DFT results

[DFT (r2SCAN)] BaGa2B2O7 in Cmcm: lattice thermal conductivity along a at 300 K by the Boltzmann equation in r2SCAN = 3.32 W/(m K), lattice thermal conductivity along b at 300 K by the Boltzmann equation in r2SCAN = 4.23 W/(m K), lattice thermal conductivity along c at 300 K by the Boltzmann equation in r2SCAN = 4.77 W/(m K), free path beyond which half of the heat is carried at 300 K by the Boltzmann equation in r2SCAN = 37.1 nm, mean lattice thermal conductivity with one isotope of each element at 300 K by the Boltzmann equation in r2SCAN = 4.15 W/(m K), share of the heat-carrying phonons' scattering that is by four-phonon collisions at 300 K by the Boltzmann equation in r2SCAN = 14.7 %
[DFT (r2SCAN)] NiWO4 in P2/c (remark: without scattering by spins): lattice thermal conductivity along a at 300 K by the Boltzmann equation in r2SCAN = 8.56 W/(m K), lattice thermal conductivity along b at 300 K by the Boltzmann equation in r2SCAN = 7.06 W/(m K), lattice thermal conductivity along c at 300 K by the Boltzmann equation in r2SCAN = 12.21 W/(m K), mean lattice thermal conductivity with one isotope of each element at 300 K by the Boltzmann equation in r2SCAN = 9.36 W/(m K), lattice thermal conductivity in its best direction at 300 K by the Boltzmann equation in r2SCAN = 12.23 W/(m K)
[r2SCAN+rVV10] BaCaMgP2 in Cmc2_1: lattice thermal conductivity along a at 300 K by the Boltzmann equation in r2SCAN = 3.81 W/(m K), lattice thermal conductivity along b at 300 K by the Boltzmann equation in r2SCAN = 2.15 W/(m K), lattice thermal conductivity along c at 300 K by the Boltzmann equation in r2SCAN = 2.72 W/(m K), free path beyond which half of the heat is carried at 300 K by the Boltzmann equation in r2SCAN = 35.0 nm, mean lattice thermal conductivity with one isotope of each element at 300 K by the Boltzmann equation in r2SCAN = 2.93 W/(m K), share of the heat-carrying phonons' scattering that is by four-phonon collisions at 300 K by the Boltzmann equation in r2SCAN = 6.3 %
[DFT (r2SCAN)] MnCr2O4 in Fd-3m (remark: without scattering by spins): lattice thermal conductivity along a at 300 K by the Boltzmann equation in r2SCAN = 30.97 W/(m K), lattice thermal conductivity along b at 300 K by the Boltzmann equation in r2SCAN = 30.97 W/(m K), lattice thermal conductivity along c at 300 K by the Boltzmann equation in r2SCAN = 30.97 W/(m K), mean lattice thermal conductivity with one isotope of each element at 300 K by the Boltzmann equation in r2SCAN = 31.33 W/(m K), lattice thermal conductivity in its best direction at 300 K by the Boltzmann equation in r2SCAN = 30.97 W/(m K)